crystal, space group, system, theory, remark, result
Mg0.125Ge0.875Se, Immm, random alloy, r2SCAN+rVV10, "The cell didn't keep the structure that is given, since the atoms of one kind of site moved 0.17 Å together, so its values are those of a distorted form; The semilocal gap was 0.09 eV narrower at other k-points than at the end members' valleys, so the gap is too wide by about that", mean lengths of the given structures bonds (Ge–Se) 2.85 Å; mean lengths of the given structures bonds (Mg–Se) 2.78 Å
Sr4As2O, I4/mmm, "(001) surface, ending in Sr over As", r2SCAN+rVV10, -, outer atoms move out from slab middle (Sr) -0.06 Å
(20-1) PdSiS3 surface, C2/m, "terminated by S over Pd, from the bulk band edges", r2SCAN+rVV10, -, electron affinity 4.77 eV
gallium(III) nitride, -, Be_Ga-Li_Ga associate, HSE06, -, metastable transition level above valence band (-1/-2) 0.96 eV; metastable transition level below conduction band (-1/-2) 2.24 eV
BaCa2MgSi2O8, P-3, "F_O, site 2d at 1/3 2/3 0.01, in the growth that favours it most", r2SCAN with HSE06 band edges, -, formation energy with Fermi level in mid gap 0.34 eV
double perovskite tricalcium tungstate, -, "La_Ca, site 4e at 0.23 0.06 0.74", r2SCAN with HSE06 band edges, further charges may be stable, zero phonon line (hole capture at charge 0) 3.94 eV; relaxation energy (hole capture at charge 0) 0.88 eV; mean phonon energy (hole capture at charge 0) 80 meV; lower bound on the Huang Rhys factor (hole capture at charge 0) 11.0; classical barrier to nonradiative capture (hole capture at charge 0) 2.64 eV; emission peak if radiative (hole capture at charge 0) 3.06 eV
Ga4Sb3As, I-42m, "Sb vacancy, site 4d at 0 0.5 0.25, in the growth that favours it most", r2SCAN+rVV10 with HSE06 band edges, -, formation energy with Fermi level at valence band top (charge +3) 3.08 eV; formation energy with Fermi level at valence band top (charge +2) 2.97 eV; formation energy with Fermi level at valence band top (charge +1) 2.31 eV; formation energy with Fermi level at valence band top (charge -1) 2.71 eV; formation energy with Fermi level at valence band top (charge -2) 3.64 eV; formation energy with Fermi level at valence band top (charge -3) 4.59 eV
aluminium thiophosphate, P-42c, Si_Al, r2SCAN+rVV10 with HSE06 band edges, -, zero phonon line (hole capture at charge 0) 2.25 eV; relaxation energy (hole capture at charge 0) 1.16 eV; mean phonon energy (hole capture at charge 0) 28 meV; lower bound on the Huang Rhys factor (hole capture at charge 0) 41.5; classical barrier to nonradiative capture (hole capture at charge 0) 0.26 eV; emission peak if radiative (hole capture at charge 0) 1.09 eV
Ca2AuSi, R3m, -, r2SCAN+rVV10, -, exfoliation energy 53.9 meV/Å²; exfoliation energy 212 meV/atom; layer states at Fermi level 0.67 per eV per atom; layer work function 2.98 eV; layer net moment 0.55 μB per formula unit
(010) Nb6O surface, C2/m, terminated by Nb2O over 2 Nb, r²SCAN, -, work function 3.77 eV
β-BaCu4S3, -, self-trapped hole, r²SCAN, "The perfect crystal gains by a distortion that a defect or a carrier set off in another calculation, so it is probably unstable at 0 K, and these numbers are for the undistorted form; no self-trapped carrier was found", trapping energy 0.00 eV
larnite (C2S), -, "V_O, site 4e at 0.15 0.17 0.14, in the growth that favours it most", r2SCAN with HSE06 band edges, -, formation energy with Fermi level at valence band top (charge +2) -6.19 eV; formation energy with Fermi level at valence band top (charge +1) -1.79 eV; formation energy with Fermi level at valence band top (charge 0) 1.21 eV; formation energy with Fermi level at valence band top (charge -1) 7.35 eV; formation energy with Fermi level at valence band top (charge -2) 14.15 eV